Simulation summary

Y3O (11-23) surface (#167) by r2SCAN → surface energy γ 0.94 J/m^2
CdZnP4 (#7) by HSE06 → calculated E_g (direct) 2.46 eV
LiCa2Pd3 (0001) surface (#166) by r2SCAN → surface energy γ 0.97 J/m^2
Al11O15N (P1) by r2SCANh → crystal density 3.72 g/cm³, E_compound − E_competing phases 56 meV atom⁻¹
La8Cu7O19 (P-1) by r2SCAN+U → net magnetization 0.00 μB per atom
YAgGa6 (#123) by r2SCAN → average volume per atom 19.1 Å³/atom
Th3V4O16 (#4) by r2SCAN → rigidity modulus 43 GPa, Young's modulus 114 GPa
SiO2 (#19) by r2SCAN, without spin-orbit coupling, over all directions → CBM effective mass 0.55 m₀; vs observed: SiO2 (amorphous): electron mass 0.5 m_e (film, tunnelling effective mass, thermally grown thin oxide, Fowler-Nordheim tunnelling)